Computed values

With ωB97M-V//ωB97X-D3(BJ), we obtain for gaseous Ag(NH3) (name: amminesilver) a Ag 5s share of the orbital emptied by vertical ionization of 89 %, a share of the orbital emptied by vertical ionization that lies outside the free atoms' occupied shells of 5 % and a root-mean-square radius of the orbital emptied by vertical ionization of 2.0 Å.